Calculated properties

Task: estimate the DFT (PBE) result for Si at the P position (Si_P) in Al₄PAs₂Sb (Pmm2) (1 in every 4 substituted) (remark: doubtful: it includes the strain energy of another functional's geometry).
Answer: substitution energy 2.10 eV

Q: What does DFT (r2SCAN) give for SnGe₂SeTe₂ (Cm) (remark: doubtful: it includes the strain energy of another functional's geometry)?
A: The formation energy is -0.12 eV per atom.

Q: What does DFT (PBEsol) give for AgAu (P4/mmm)?
A: The density is 15.12 g/cm³, the mean distance to the nearest neighbour is 2.850 Å, the mean distance from Au to its 12 nearest neighbours is 2.872 Å and the mean distance from Ag to its 12 nearest neighbours is 2.872 Å.

Task: estimate the DFT (PBE) result for HfTiO₄ (P2/c).
Answer: shortest distance between two atoms 1.928 Å

Task: estimate the DFT (PBE) result for Si₂CGe (R3m).
Answer: formation energy 0.37 eV per atom

Task: estimate the rSCAN result for a neutral Pb vacancy in Au2Pb (I41/amd) (under -0.8% of biaxial strain in the (001) plane, 24-atom cell, Pb-rich).
Answer: formation energy 0.71 eV

Task: estimate the DFT (PBE) result for NbMoAl₁₀ (R3̄).
Answer: lattice constant a 5.001 Å and lattice constant c 26.47 Å

Task: estimate the MACE-MPA-0 (machine-learned potential) result for the (100) surface of GeSiO₄ (P4̄2₁m) (8.7 Å thin film).
Answer: surface energy 0.95 J/m²

Task: estimate the DFT (LDA) result for the (112̄0) surface of SnGe₂ (P3̄m1) (8.6-Å-thick slab passivated with hydrogen).
Answer: electron affinity 3.67 eV

Q: What does PBE+D3(BJ) give for an atomically thin sheet of hexagonal GaTe (P6₃/mmc) (3-layer-thick film)?
A: The mean distance to the nearest neighbour is 2.561 Å, the height between the outermost atoms is 21.75 Å and the mean spacing of the layers is 8.370 Å.

Q: What does DFT (r2SCAN) give for Ge₂Si₂C (R3m) (remark: doubtful: it includes the strain energy of another functional's geometry)?
A: The formation energy is 0.38 eV per atom.

Task: estimate the DFT (PBE) result for a neutral W vacancy (V_W) in WMoS₂Te₂ (P3m1) (relative to the pure elements, supercell of 24 atoms) (remark: doubtful: it includes the strain energy of another functional's geometry).
Answer: formation energy 2.92 eV

Q: What does DFT (PBEsol) give for Ta (Im3̄m)?
A: The density of states within about 0.4 eV of the Fermi level is 1.278 states/eV per atom.

Task: estimate the hybrid DFT (HSE06) result for CsCdF₃ (R3̄m) (biaxially strained by +3% in the ordered crystal's own (111) plane).
Answer: calculated widest gap near the Fermi level 5.182 eV and calculated gap between filled and empty levels 5.182 eV

Q: What does DFT (r2SCAN) give for As at the Si position (As_Si) (site 1 of 4) in Hf₂ZrTiSi₄ (Pm) (1 in every 16 substituted) (remark: doubtful: it includes the strain energy of another functional's geometry)?
A: The substitution energy is 0.33 eV.

Q: What does DFT (PBE) give for the (110) surface of YCu (Pm3̄m) (12.3 Å thin film)?
A: The surface energy is 1.07 J/m².

Task: estimate the r2SCAN+D3(BJ) result for the (100) surface of SnGeSiN₄ (P2₁/m) (14.2 Å thin film).
Answer: ionization potential 5.11 eV

Task: estimate the PBE+D3(BJ) result for neutral interstitial Hf (Hfᵢ) in HfSSe (P2/m) (relative to the pure elements, supercell of 24 atoms).
Answer: formation energy -0.97 eV

Task: estimate the PBE+D4 result for the (112̄0) surface of GaAl₄P₅ (R3m) (5.8 Å thin film).
Answer: ionization potential 5.73 eV

Task: estimate the DFT (PBE) result for Y₂CuGa₈ (Cmmm).
Answer: density of states within about 0.4 eV of the Fermi level 0.369 states/eV per atom

Task: estimate the DFT (LDA) result for a (010)-oriented slab of TiSi (~10 Å thick, outermost Ti replaced by Hf).
Answer: density of states within about 0.2 eV of the Fermi level 0.587 states/eV per atom

Q: What does DFT (PBE) give for NaLiTa₂O₆ (R3)?
A: The formation energy is -2.66 eV per atom.

Q: What does DFT (PBEsol) give for GePb₂SiC₃Sn (P1)?
A: The formation energy is 0.84 eV per atom.

Q: What does DFT (PBE) give for B at the C position (B_C) in Nb₂CAl (R3̄m) (1 in every 7 substituted)?
A: The substitution energy is 0.28 eV.